Simulation summary

WGeSi (space group P4mm), Al substituting for Si (next to 1 Ge, 4 Si and 5 W), 1 in 16 / SOGGA11 / mean density of states in a window of roughly ±0.4 eV centred on EF 0.201 states/eV per atom
Hg3Zn2SeTe4 (space group Imm2) / HSE06 / volume per atom 31.4 Å³ per atom
Ca-Ga-Al compound CaGa3Al (space group I4mm), (100) surface plane, 8.6 Å thick film / r2SCAN / mean NN distance 2.724 angstrom / slab thickness between the outermost nuclei 6.832 angstrom / shortest nearest-neighbor distance 2.543 angstrom
Zr-Fe-Co compound Zr5Fe4Co (space group P4/mmm) / r2SCAN / net magnetization 0.36 μ_B/atom
Ca2AuCu3Ge4 (calcium gold copper germanide) (space group P-4m2), neutral calcium vacancy (VCa), supercell of 30 atoms / EV93 / mean density of states in a window of roughly ±0.4 eV centred on EF 0.426 states/eV per atom
Hf3VAl2C2 (space group P3m1) / PBEsol / a 3.162 angstrom / cell parameter along the c axis 13.96 angstrom
Y-Pt-Ni compound Y3Pt2Ni, (110) slab, thickness ≈ 12 Å, indexed as {110} in the underlying cubic cell / PBEsol / a 4.830 angstrom / b 10.25 angstrom / mean NN distance 2.826 angstrom / thickness t measured between outermost atomic centres 9.857 angstrom
La-Au compound La2Au (space group Pnma), (001) surface plane, 9.4 Å thick film / SG4 (remark: doubtful: it includes the strain energy of another functional's geometry) / specific surface energy 0.91 J m⁻²
Mg-Ni-Pd-Cu compound Mg8Ni5PdCu2 (space group P2/m) / PBEsol / mean density of states in a window of roughly ±0.4 eV centred on EF 0.480 states/eV per atom / mixing enthalpy with respect to R-3m Mg4Pd3Cu and R-3m Mg4Ni3Cu 3.872 meV atom⁻¹
B2 CoFe (space group Pm-3m), Pb substituting for Fe, 1 in 16 / PBEsol+DMFT / highest long-lived on-site d-electron moment in the paramagnetic (PM) phase 2.394 Bohr magnetons / max. instantaneous d moment 2.660 Bohr magnetons
In2Ga2Se3Te (space group Pm), 2D sheet, 1L nanosheet / r²SCAN+D3(BJ) / theoretical lowest direct bandgap 1.931 eV
Sn7Ge4Si (space group P3m1), neutral germanium vacancy (VGe) (site 2 of 4), 36-atom cell, μi = μi(pure element) / LDA / defect formation energy 1.89 eV
TaP (tantalum phosphide) (space group I41md), (100) surface plane, 5.0 Å thick film / PBEsol / specific surface energy 3.09 J m⁻²
Ca2NiWO6 (space group P21/c), Pt substituting for Ni, 1 in 4 / r²SCAN+rVV10 (remark: doubtful) / theoretical largest gap near EF 0.571 eV
CsKSnF6 (cesium potassium tin fluoride) (space group P3m1) / LDA / volume per atom 15.9 Å³ per atom
Pb2Ti3O8 (lead titanium oxide) (space group C2/m) / r²SCAN+rVV10 / formation enthalpy -2.75 eV per atom